Simulation summary

HfV2N3 (space group I4/mmm) | WC (remark: doubtful: it includes the strain energy of another functional's geometry) | heat of formation -1.31 eV/atom